Computed values

| crystal | space group | system | experiment | theory | remark | work function φ [eV] |
|---|---|---|---|---|---|---|
| (100) ordered Ta0.5Nb0.5Te4 surface | P422, #89 | 19.4-Å-thick slab | - | DFT-r2SCAN | - | 4.83 |
| (001) ordered RuGe0.5Si0.5 surface | P2_1, #4 | 9.5-Å-thick slab | - | MS2 | - | 4.56 |
| (100) CoCuSi2 surface | Pmn2_1, #31 | 3.4-Å-thick slab | - | DFT-PBE | - | 4.63 |
| (100) Ge2Ni2Sr surface | I4/mmm, #139 | 8.3-Å-thick slab | - | DFT-PBE | - | 3.88 |
| (11-20) C3NTi4 surface | R-3m, #166 | 4.6-Å-thick slab | - | DFT-r2SCAN | - | 3.94 |
| AlPdZn | - | (110) slab, roughly 8 angstroms thick | - | DFT-PBEsol | - | 4.12 |
| (10-10) titanium monoselenide surface | P6_3/mmc, #194 | 8.7-Å-thick slab | - | DFT (LDA) | - | 4.07 |
| (100) Ca5Sr surface | C2/m, #12 | 6.5-Å-thick slab | - | DFT-PBEsol | - | 1.49 |
| Si2C | Fd-3m | (001) surface, 8.1 Å film | - | DFT-PBE | - | 3.97 |
| (100) ordered Mg0.5Zn0.5O surface | Cmmm, #65 | 7.8-Å-thick slab | - | DFT-PBEsol | - | 5.99 |
| Zr2VWS8 | - | sheet | - | DFT-PBEsol | not the ground state | 5.53 |
| ordered PtGe0.5Si0.5 | - | (100) slab, ~7 Å thick, indexed on the ordered crystal's axes, outermost Ge replaced by Sn | - | DFT-PBE | - | 4.68 |
| CrSb2Ti | - | (10-10) slab, approximately 14 Å thick, with As on the outermost Sb sites | - | DFT-PBEsol | - | 4.68 |
| TiRuO4 | Cmmm | (010) surface, 13.3 Å film | - | DFT-PBE | - | 5.88 |
| Ca2PdCd | - | (010) film, about 8 Å thick (on the ordered crystal's own axes), with Sr for the outermost Ca | - | rVV10 | - | 3.00 |
| (0001) dhcp palladium surface | P6_3/mmc, #194 | 4.5-Å-thick slab | Pd (Fm-3m): work function = 5.22 eV (polycrystal, photoelectric effect) | DFT-PBE | - | 5.23 |
| (110) Al2CoCu surface | P4/mmm, #123 | 6.1-Å-thick slab | - | DFT-PBEsol | - | 4.82 |
| (100) bismuth oxyselenide surface | I4/mmm, #139 | 5.8-Å-thick slab | - | PBE+D3(BJ) | - | 4.17 |
| Ti4VCN4 | Immm | (001) surface, 14.9 Å film | - | DFT-PBEsol | - | 3.39 |
| (111) L12 Fe3Ge surface | - | 6.3-Å-thick slab | - | DFT (LDA) | - | 4.58 |
| (100) CN4Zr5 surface | C2/m, #12 | 4.7-Å-thick slab | - | WC | - | 3.38 |
| (111) antifluorite diiridium phosphide surface | - | 9.7-Å-thick slab | - | DFT (LDA) | - | 4.64 |
| (110) CHfNTi surface | P4/mmm, #123 | 6.7-Å-thick slab | - | DFT-PBEsol | - | 3.15 |
| S4SnV | P2/m, #10 | 2D form, 2 layers thick | - | DFT (LDA) | - | 6.17 |
| (010) ordered CaSn0.5Ge0.5 surface | Amm2, #38 | 7.1-Å-thick slab | - | DFT-PBE | - | 3.45 |
| (010) ordered NiGe0.5Si0.5 surface | P2_1/m, #11 | 5.1-Å-thick slab | - | DFT-PBE | - | 4.51 |
| (110) Heusler GaLiPd2 surface | Fm-3m, #225 | 8.4-Å-thick slab | - | DFT-PBEsol | - | 4.16 |
| Hf3ZrCN | Amm2 | (010) surface, 15.1 Å film | - | DFT-PBEsol | - | 3.45 |
| BCTi2 | - | (100) slab, ~9 Å thick, indexed on the ordered crystal's axes, outermost Ti replaced by Hf | - | DFT-r2SCAN | - | 3.23 |
| (100) Ni2P2Y surface | I4/mmm, #139 | 3.8-Å-thick slab | - | DFT-PBEsol | - | 4.03 |
| (100) ordered Zr0.5Ti0.5Si surface | Pmn2_1, #31 | 3.7-Å-thick slab | - | DFT (LDA) | - | 4.27 |
| (11-20) AlPbZr4 surface | P-6m2, #187 | 7.5-Å-thick slab | - | DFT-PBEsol | - | 4.21 |